Calculated properties

Crystal  Space group  System  Theory  Remark  Result
Zn4SeS3  P-43m  Bi on Zn's site, an ordered alloy  r²SCAN with HSE06 band edges + a polaron self-interaction correction  such peaks were too low in GaN  emission peak energy for radiative hole capture in charge state 0 1.51 eV
TiZrPb2O6  No. 160  Co_Ti  r²SCAN with HSE06 band edges  such peaks were too low in GaN; this method missed its lab check on levels  emission maximum assuming radiative electron capture by a center of charge 0 2.38 eV
Al7BN8  Cm  Na on Al's site, an ordered alloy, on the 4b site with 4 N neighbours at a mean 1.90 Å  r²SCAN with HSE06 band edges + a polaron self-interaction correction  a lower state may be missing; such peaks were too low in GaN  emission maximum assuming radiative electron capture by a center of charge -1 2.07 eV
CdI2-type HfS2  -  B_S  r²SCAN+rVV10 with HSE06 band edges  such peaks were too low in GaN  emission peak energy for radiative hole capture in charge state +1 0.66 eV